Computed values

trigonal Ni2Al3 (P-3m1), freestanding 1 nm (11-20) film, 5 atomic layers | RPBE on rescaled r2SCAN geometries (remark: not checked against measurements) | excess energy with respect to bulk at 0 K 0.264 eV per atom | excess energy per unit nominal surface area at 0 K 1.52 J m-2
reaction Ir(hfac)(CO)2(g) + 5/2 O3(g) → Ir(s) + CF3CHO(g) + 3/2 CF2O(g) + 1/2 CO2(g) + 3 CO(g) + 5/2 O2(g), hfac: hexafluoroacetylacetonate | RPBE//rev-vdW-DF2 (remark: this method missed its lab check, putting depositions too far uphill) | electronic energy of reaction -6.21 eV | ΔG_rxn (200 °C, each gas at 1 bar) -10.32 eV | ΔG_rxn (300 °C, each gas at 1 bar) -11.12 eV | ΔG_rxn (400 °C, each gas at 1 bar) -11.91 eV
the reaction SiH2Cl2* → SiH2Cl* + Cl* on Si-terminated NiSi2(111) precovered with 15.6 Ni per nm², 1.15 nm² cell | harmonic transition-state theory on rev-vdW-DF2 (remark: this method missed its lab check on clean surfaces' barriers) | log₁₀(k_−1/s⁻¹), reverse step, per site with θ = 1 for each reacting adsorbate, T = 300 °C 9.5 | log10 γ at 300 °C, γ = reaction probability per gas-surface collision 0.0
Si(110):H (1 H per top Si), etch step H2O2(g) → H2O (near the surface, with no covalent bond to it) + O (on the site's own Si and its neighbour H), with the surface's Si-H parted (the first reaction of H2O2 near the Si-Si back bond of (*Si)(*SiH)2SiH), 1.25 nm² cell | r2SCAN+rVV10 | scissile O–O bond length in the transition-state geometry 1.82 Å | lower bound on the wavenumber of the unstable (imaginary) mode at the TS 561 1/cm
clean amorphous Al2O3 surface, surface Al atom (bonded to 4 O, and to O of the adsorbate; 1.1 Å below the adsorbate-free surface's top heavy atom) beside intact adsorbed acetic acid, coverage 0.90 per nm² | r2SCAN+rVV10 (remark: one small patch, and a learned potential made the glass; at best metastable, as a reacted form is lower) | smallest bond length d(Al–O) 1.77 Å | longest Al–O bond 1.88 Å | Al–O bond length to the adsorbate 1.89 Å
AlH(CH3)2* → Al(CH3)2* + H* on RuAl(100), Al-terminated, 1.9 PF3 nm⁻² precoverage, 1.07 nm² cell | rev-vdW-DF2 | Al-H bond length in the transition state (breaking bond) 3.39 Å | magnitude of the TS imaginary frequency with the slab atoms held fixed 244 1/cm | net atomic Bader charges summed over the adsorbate in the transition state -0.29 e | ΔZPE‡ (forward) -0.09 eV
amorphous 1:3:6 indium-gallium-zinc oxide, O atom (bonded to 1 Ga and 2 Zn; 2.94 Å from the defect) at an O vacancy (charge 0; the missing O was bonded to 2 Ga and 1 Zn; nearest metals Ga at 1.0 Å, Ga at 2.0 Å, Zn at 2.4 Å, Zn at 3.1 Å and Zn at 3.6 Å) | r2SCAN (remark: not checked against measurements; a learned potential made the glass; with the core hole its sign may differ) | O 1s binding energy shift in the initial-state approximation, relative to the O mean in the pristine film -0.34 eV | O 1s BE shift (initial state only, same atom, defective minus pristine) -0.20 eV
reaction Cu(hfac)2(g) + 5/2 [AlH(CH3)2]3(g) → CuAl(s) + Al(hfac)(CH3)2(g) + 11/2 AlH2(CH3)(g) + 7/2 CH3CCH(g) + 2 CO(g) + 6 HF(g), hfac: hexafluoroacetylacetonate | rev-vdW-DF2 (remark: this method missed its lab check, putting depositions too far uphill) | electronic energy of reaction 12.39 eV | ΔG_rxn (200 °C, each gas at 1 bar) 0.60 eV | ΔG_rxn (300 °C, each gas at 1 bar) -1.59 eV | ΔG_rxn (400 °C, each gas at 1 bar) -3.74 eV
alpha-quartz GeO2, point defect N_O, net spin 1 μB at charge +2 and 2 μB at charge +1, in a metastable form at charge +1 | HISS (remark: it has rearranged away from the named sites; the same atoms are lower as another defect; a lower electronic state was found; such values missed their lab check) | FWHM at 0 K of the luminescence from electron capture by a centre of charge +2 0.49 eV | 0 K emission peak width (FWHM) for capture of a VBM hole by the +1 charge state 0.47 eV
Si3N4 on the polar faces of Al0.25Ga0.75N, Al atom (bonded to 3 N at 1.86 to 1.90 Å and 1 Se at 2.38 Å; bonded to the added Se; 1.0 Å into the Al0.25Ga0.75N from the interface at the metal face (0001) of Al0.25Ga0.75N) at an N dangling bond (backed by two Si and one Al) with Se in place of the N (charge +2; 1.4 Å into the amorphous Si3N4 from the interface at the metal face (0001) of Al0.25Ga0.75N) in a stack | HSE06 ΔSCF (remark: atoms' shifts narrowly missed their lab check; one small model of the interface; includes a wider rearrangement of the stack; its carriers may lie in a trap of the stack's own; a bond of the stack has broken; the frozen core made Al's shifts 12% off in test molecules) | Al 2p binding energy shift referenced to the average in the interior of defect-free Al0.25Ga0.75N 0.80 eV
Mg-doped GaP (F-43m, 7.7×10²⁰ cm⁻³, 3.12% of Ga sites substituted), periodic array of neutral dopants, at the undoped r2SCAN lattice, no spin-orbit coupling | LAK on r2SCAN geometries (remark: not checked against measurements) | doping-induced valence band edge shift (aligned at the host cores) 0.067 eV | retained spectral weight at the valence band maximum (VBM) 97 % | Mg contribution to the valence band maximum 0.5 % | doping-induced conduction band edge shift (aligned at the host cores) 0.057 eV | CBM spectral weight 97 % | magnesium character of the conduction band edge 0.3 %
amorphous Ga-Zn oxide (Ga:Zn = 5:1), O atom (of a hydroxyl; neighbours Ga at 1.89 Å (which has 4 O), Ga at 2.10 Å (6 O); H at 0.967 Å; 0.97 Å from the defect) at interstitial H (charge -1; as a hydroxyl; nearest metals Ga at 2.4 Å, Ga at 2.5 Å, Ga at 2.8 Å, Ga at 3.0 Å and Ga at 3.2 Å) | LAK ΔSCF on r2SCAN geometries (remark: a learned potential made the glass; metals trap two of the electrons; includes a lasting rearrangement of the glass; without the cell's charged background, about 0.2 eV higher per unit of positive charge) | O 1s XPS binding energy shift vs. the mean over O atoms in the defect-free film 0.83 eV
reactant complex of the gas-phase protolysis Ti(N(CH3)2)2Cl2 + CH3OH → Ti(N(CH3)2)2(CH3O)Cl + HCl, singlet | PW6B95-D3(BJ)//ωB97X-D3(BJ) (remark: not checked against measurements) | enthalpy relative to the separated reactants at 298 K -38.4 kJ/mol
(101) surface of α-cristobalite SiO2 with 4.9 Q³ silanols per nm², reaction O-AsCl2* + H2O → O-AsCl(OH)* + HCl (co-reactant's ligand exchange; following O-H* + AsCl3 → O-AsCl2* + HCl; the grafted As is bonded to one O of the surface), 1.63 nm² cell | transition-state theory on rev-vdW-DF2//r2SCAN+rVV10 (remark: r2SCAN+rVV10 missed its lab check on barriers; a higher saddle may lie on the way; the products lie above the transition state) | log10 of the gas-surface reaction rate per available site (s⁻¹) at a reactant partial pressure of 1 Torr and 100 °C -1.5 | log10 of the gas-surface reaction rate per available site (s⁻¹) at a reactant partial pressure of 1 Torr and 200 °C -0.9 | log10 of the gas-surface reaction rate per available site (s⁻¹) at a reactant partial pressure of 1 Torr and 300 °C -0.4 | log10 of the gas-surface reaction rate per available site (s⁻¹) at a reactant partial pressure of 1 Torr and 400 °C -0.1 | log10 k for the surface reaction of the adsorbed reactant (k in s⁻¹, 100 °C) 0.0 | log10 k for the surface reaction of the adsorbed reactant (k in s⁻¹, 200 °C) 2.6
bare Si0.5Ge0.5(100), with buckled dimers (p(2×2)), reacted trisilylamine (split into SiH3 (on Ge) and H6NSi2 (on Si)), coverage 0.82 per nm² | r2SCAN on r2SCAN+rVV10 geometries (remark: one random arrangement of the alloy; other products may be lower) | ΔE_vac (adsorbate-covered minus adsorbate-free surface) -0.20 eV
reaction 2 MoOCl4(g) + B2H6(g) → Mo(s) + MoO2Cl2(g) + 2 BCl3(g) + 3 H2(g) | ωB97M(2) with measured sublimation enthalpies (remark: the same calculation in ωB97M-V missed its lab check) | enthalpy of reaction at 298 K -3.44 eV
cleavage of the Si–O bond by HF in water for the Si(OH)2F-OSi(OH)3 cluster model of SiO2, no further explicit waters, etchant at 1 mol/L, associative path | DLPNO-CCSD(T)/CBS//B3LYP-D4 plus ωB97M-V/SMD solvation (remark: this method missed its lab check; the change with temperature is unreliable) | log10(k_Eyring/s⁻¹) per bond at 80 °C with 1 mol/L etchant -3.7
(2×1)-reconstructed Ge(100) surface with each dimer atom capped by a single H, band of the N-C stretch of CH3 bonded to N (mixed with the C-C stretch of CH3 bonded to C; rock of CH3 bonded to C; one mode per cell) at the reacting site after the step Ge-H* + Hf(NEtMe)4 → Ge-NEtMe* + HfH(NEtMe)3, 1.3 nm² cell | rev-vdW-DF2 (remark: the product may have lower forms) | average length of the bonds undergoing the stretching vibration 1.460 Å
SiH3N(CH3)2 adsorbed on Ru/Si-terminated CsCl-type RuSi(110) precovered with 6.2 CO per nm², 0.97 nm² cell | rev-vdW-DF2 (remark: this method missed its lab check on clean surfaces; the surface itself rearranges; an adsorbed state may be short-lived; it may split as it lands) | change in adsorption energy relative to the clean surface (positive = weaker binding) 0.66 eV
clean (0001) surface of ruthenium, C atom (bonded to H and 2 C, and to Ru of the surface; one of 4 alike) of intact adsorbed (benzene)(1,3-cyclohexadiene)ruthenium, coverage 0.99 per nm² | PBEsol ΔSCF on r2SCAN+rVV10 geometries (remark: not checked against measurements; partly dissociated, with a bond stretched by over 18%) | core-level C 1s binding-energy shift (relative to C bonded to H, 2 C and Ru in gaseous Ru(C6H6)(chd), a mean over 6 such atoms, after adding the adsorbate-free surface's work function) -1.18 eV
baddeleyite-type HfO2, (W_Hf + C_O) complex, charge -1, spin 1/2, on the O site with 4 Hf at a mean 2.20 Å, about C1 symmetry, nucleus: C with 1 W at 1.85 Å and 3 Hf at 2.26 to 2.32 Å, part of the defect, 1.85 Å from the atom with the most spin | r2SCAN on HSE06 geometries (remark: in a test radical the isotropic part was over 25% off the all-electron value) | isotropic HFCC for ¹³C -13.0 MHz | dipolar ¹³C hyperfine coupling constant T (A∥ = a_iso + 2T) 3.81 MHz
perovskite BaZrO3 with 2 Y for Ba and 1 Ba vacancy in 8 formula units, lowest arrangement found, stress-free, space group Pmm2, pseudocubic axes a ≤ b ≤ c | PBEsol on r2SCAN+rVV10 geometries (remark: not checked against measurements) | average Born effective charge of Y along the a axis 3.68 e | mean Born effective charge Z*_bb of Y 3.86 e | average c-axis Born charge of yttrium 3.84 e | average Born effective charge of Ba along the a axis 2.65 e | mean Born effective charge Z*_bb of Ba 2.72 e | average c-axis Born charge of barium 2.77 e
amorphous In-Ga oxide (In:Ga = 1:2), Ga atom (neighbours O at 1.83, 1.91 and 2.02 Å; H at 1.55 Å; nearest metal Ga at 2.92 Å; 1.55 Å from the defect) at an O vacancy holding two H (charge 0; as two H on metals; the missing O was bonded to 3 Ga; nearest metals Ga at 1.9 Å, Ga at 2.3 Å, Ga at 2.7 Å, Ga at 3.0 Å and Ga at 3.3 Å) | LAK ΔSCF on r2SCAN geometries (remark: not checked against measurements; a learned potential made the glass; includes a lasting rearrangement of the glass) | Ga 2p XPS binding energy shift vs. the mean over Ga atoms in the defect-free film -0.21 eV
rhombohedral Ga2O3 (R-3c), corundum-type structure, in shear on (0001) along [1-100], other stresses relaxed | r2SCAN | lowest vibrational frequency of a small supercell strained 15.8% in shear (rigid translations removed, imaginary shown as negative) 2.56 THz